| Compound | Symmetry | Functional | Remark | Excess enthalpy over a mechanical mixture of Fm-3m InN and Fm-3m ScN [meV atom⁻¹] |
|---|---|---|---|---|
| tetragonal scandium indium nitride (ScInN2) | P4/mmm | DFT-PBEsol | doubtful: it includes the strain energy of another functional's geometry | 75.52 |